Calculated properties

hydroxylated m-HfO2(-111) with terminal and bridging OH coverages of 2.3 and 2.3 nm⁻², O atom (bonded to C and Si, and to Hf of the surface) of intact adsorbed (3-aminopropyl)triethoxysilane, coverage = 0.76/nm2 by r2SCAN ΔSCF on r2SCAN+rVV10 geometries (remark: its lab check passed, but had no case like this; partly dissociated, with a bond stretched by over 18%; a bond of the surface opens) → core-level O 1s binding energy (from the vacuum level of the adsorbate-free surface, calibrated to one measured line) 536.34 eV, core-level O 1s binding-energy shift (relative to the substrate's own line) 1.14 eV, initial-state part of the O 1s shift (relative to the substrate's own line) 0.34 eV, final-state (screening) part of the O 1s shift (relative to the substrate's own line) 0.80 eV
OH-terminated amorphous Al2O3 (7.2 OH nm⁻²), O atom (bonded to Mo) of intact adsorbed MoOCl4, coverage = 0.90/nm2 by PBEsol ΔSCF on r2SCAN+rVV10 geometries (remark: its lab check passed, but had no case like this; one small patch, and a learned potential made the glass; the surface is metastable, as it has a lower form; less sure, as electrons probably drifted into a level that the hole pulls down) → core-level O 1s binding energy (from the vacuum level of the adsorbate-free surface, calibrated to one measured line) 536.91 eV, core-level O 1s binding-energy shift (relative to the substrate's own line) 0.87 eV
α-cristobalite SiO2(101) with 4.9 single silanols per nm², O atom (in C4H10AlO4; bonded to O and Al) of the adsorbed product of the step O-AlMe(OiPr)* + O3 → O-Al(OiPr)(OOOMe)* (earlier: AlMe2(OiPr) monomer binds at O-H and loses Me as CH4), coverage 0.61 per nm² by r2SCAN ΔSCF on r2SCAN+rVV10 geometries (remark: its lab check passed, but had no case like this; the product may have lower forms; less sure, as electrons probably drifted into a level that the hole pulls down) → core-level O 1s binding energy (from the vacuum level of the adsorbate-free surface, calibrated to one measured line) 538.46 eV, core-level O 1s binding-energy shift (relative to the substrate's own line) 0.49 eV, final-state (screening) part of the O 1s shift (relative to the substrate's own line) -0.26 eV
OH-terminated amorphous InGaZnO4 (6.9 OH nm⁻²), surface O atom (bonded to 2 H and 2 Zn; donating an H bond to F, donating an H bond to O; 0.1 Å below the adsorbate-free surface's top heavy atom) beside intact adsorbed WF6, coverage = 0.86/nm2 by HSE06 ΔSCF on r2SCAN+rVV10 geometries (remark: its lab check passed, but had no case like this; one small patch, and a learned potential made the glass; the surface is metastable, as it has a lower form; a bond of the surface opens) → core-level O 1s binding energy (from the vacuum level of the adsorbate-free surface, calibrated to one measured line) 538.61 eV, core-level O 1s binding-energy shift (relative to the substrate's own line) 4.07 eV